r2SCAN+U run on monoclinic Ga2NiTeO6 in #15 finished: electron effective mass mn* (density of states) = 4.1 m₀, 300 K effective density of conduction-band states NC = 2.1e+20 cm⁻³, spacing of the two lowest conduction bands in the spin channel of the CBM = 0.17 eV, valence-band hole effective mass = 3.7 m₀, hole density-of-states effective mass = 4.6 m₀, Nv at 300 K = 2.5e+20 cm⁻³
r2SCAN+rVV10 run on monoclinic C10H18N2S2 in #15 finished: electron effective mass mn* (density of states) = 2.4 m₀, 300 K effective density of conduction-band states NC = 9.1e+19 cm⁻³, energy separation to the next conduction band = 0.19 eV, valence-band hole effective mass = 25 m₀, hole density-of-states effective mass = 14 m₀, Nv at 300 K = 1.3e+21 cm⁻³
r2SCAN+U run on CsTlUCl6 in P-31c finished: electron effective mass mn* (density of states) = 10 m₀, 300 K effective density of conduction-band states NC = 8.5e+20 cm⁻³, spacing of the two lowest conduction bands in the spin channel of the CBM = 0.00 eV, E_CBM(opposite spin) − E_CBM = 0.92 eV, valence-band hole effective mass = 27 m₀, hole density-of-states effective mass = 7.8 m₀
r2SCAN+rVV10 run on monoclinic YSmK2S4 in #10 finished: electron effective mass mn* (density of states) = 1.2 m₀, 300 K effective density of conduction-band states NC = 3.4e+19 cm⁻³, energy separation to the next conduction band = 0.01 eV, valence-band hole effective mass = 0.89 m₀, hole density-of-states effective mass = 1.7 m₀, Nv at 300 K = 5.5e+19 cm⁻³
r2SCAN+rVV10 run on orthorhombic UAgFrSe3 in #63 finished: electron effective mass mn* (density of states) = 3.3 m₀, 300 K effective density of conduction-band states NC = 1.5e+20 cm⁻³, spacing of the two lowest conduction bands in the spin channel of the CBM = 0.12 eV, E_CBM(opposite spin) − E_CBM = 1.22 eV, valence-band hole effective mass = 5.0 m₀, hole density-of-states effective mass = 3.4 m₀
DFT-r2SCAN run on monoclinic CuGaS2O8 in #12 finished: electron effective mass mn* (density of states) = 0.56 m₀, 300 K effective density of conduction-band states NC = 1.1e+19 cm⁻³, energy separation to the next conduction band = 2.36 eV, valence-band hole effective mass = 14 m₀, hole density-of-states effective mass = 18 m₀, Nv at 300 K = 2e+21 cm⁻³
DFT-r2SCAN run on Na2SnGe2O6(OH)2 in P-1 finished: electron effective mass mn* (density of states) = 0.42 m₀, 300 K effective density of conduction-band states NC = 6.8e+18 cm⁻³, energy separation to the next conduction band = 1.38 eV, valence-band hole effective mass = 15 m₀, hole density-of-states effective mass = 13 m₀, Nv at 300 K = 1.2e+21 cm⁻³
r2SCAN+rVV10 run on monoclinic NpY2Na3Se6 in #12 finished: electron effective mass mn* (density of states) = 1.3 m₀, 300 K effective density of conduction-band states NC = 3.8e+19 cm⁻³, spacing of the two lowest conduction bands in the spin channel of the CBM = 0.27 eV, valence-band hole effective mass = 3.6 m₀, hole density-of-states effective mass = 4.8 m₀, Nv at 300 K = 2.7e+20 cm⁻³
r2SCAN+rVV10 run on rhombohedral BiAc3Rb4S8 in #166 finished: electron effective mass mn* (density of states) = 0.76 m₀, 300 K effective density of conduction-band states NC = 1.7e+19 cm⁻³, energy separation to the next conduction band = 0.00 eV, valence-band hole effective mass = 2.1 m₀, hole density-of-states effective mass = 7.6 m₀, Nv at 300 K = 5.2e+20 cm⁻³
r2SCAN+rVV10 run on monoclinic NpLa2Rb2S6 in #12 finished: electron effective mass mn* (density of states) = 5.6 m₀, 300 K effective density of conduction-band states NC = 3.3e+20 cm⁻³, spacing of the two lowest conduction bands in the spin channel of the CBM = 0.01 eV, E_CBM(opposite spin) − E_CBM = 0.62 eV, valence-band hole effective mass = 6.2 m₀, hole density-of-states effective mass = 7.2 m₀
r2SCAN+rVV10 run on trigonal AgYTe2 in #156 finished: electron effective mass mn* (density of states) = 2.0 m₀, 300 K effective density of conduction-band states NC = 7e+19 cm⁻³, energy separation to the next conduction band = 1.35 eV, valence-band hole effective mass = 0.53 m₀, hole density-of-states effective mass = 1.3 m₀, Nv at 300 K = 3.9e+19 cm⁻³
DFT-r2SCAN run on tetragonal PuRbS4 in #125 finished: electron effective mass mn* (density of states) = 4.2 m₀, 300 K effective density of conduction-band states NC = 2.1e+20 cm⁻³, spacing of the two lowest conduction bands in the spin channel of the CBM = 0.05 eV, E_CBM(opposite spin) − E_CBM = 0.90 eV, valence-band hole effective mass = 4.8 m₀, hole density-of-states effective mass = 7.6 m₀
DFT-r2SCAN run on SrAg2GeSeS3 in P1 finished: electron effective mass mn* (density of states) = 0.27 m₀, 300 K effective density of conduction-band states NC = 3.6e+18 cm⁻³, energy separation to the next conduction band = 1.48 eV, valence-band hole effective mass = 0.44 m₀, hole density-of-states effective mass = 0.46 m₀, Nv at 300 K = 7.9e+18 cm⁻³
r2SCAN+U run on monoclinic CsWP2O8 in #12 finished: electron effective mass mn* (density of states) = 6.1 m₀, 300 K effective density of conduction-band states NC = 3.8e+20 cm⁻³, spacing of the two lowest conduction bands in the spin channel of the CBM = 0.08 eV, valence-band hole effective mass = 21 m₀, hole density-of-states effective mass = 16 m₀, Nv at 300 K = 1.7e+21 cm⁻³
r2SCAN+U run on orthorhombic VCuNa2F7 in #62 finished: electron effective mass mn* (density of states) = 4.6 m₀, 300 K effective density of conduction-band states NC = 2.5e+20 cm⁻³, spacing of the two lowest conduction bands in the spin channel of the CBM = 0.00 eV, E_CBM(opposite spin) − E_CBM = 2.31 eV, valence-band hole effective mass = 7.4 m₀, hole density-of-states effective mass = 3.8 m₀
r2SCAN+rVV10 run on triclinic C6H18Cl4N2Pd in #2 finished: electron effective mass mn* (density of states) = 6.8 m₀, 300 K effective density of conduction-band states NC = 4.5e+20 cm⁻³, energy separation to the next conduction band = 0.00 eV, valence-band hole effective mass = 2.0 m₀, hole density-of-states effective mass = 6.1 m₀, Nv at 300 K = 3.8e+20 cm⁻³